First-principles data

| Crystal | Space group | Theory | K_0 [GPa] |
|---|---|---|---|
| F₅InTi | Imm2, No. 44 | GGA-PBEsol | 30 |
| BiCHf₂ | P6₃/mmc, No. 194 | GGA-PBEsol | 140 |
| Sr2BiSbO2Te3 | Cm | MACE-MPA-0+D3(BJ) (machine-learned potential) | 38 |
| NbNiTi | Ima2, No. 46 | GGA-PBEsol | 181 |
| Ga₃Nb₄V | I4/mcm, No. 140 | MACE-MPA-0 (machine-learned potential) | 171 |
| ordered Hf₀.₅Ti₀.₅Te | P6̄2m, No. 189 | PET-OMat-S (machine-learned potential) | 96 |
| Ni3ZnAl2 | P4/mmm | GGA-PBEsol | 172 |
| SSb₂Se₂ | R3̄m, No. 166 | rev-vdW-DF2 | 39 |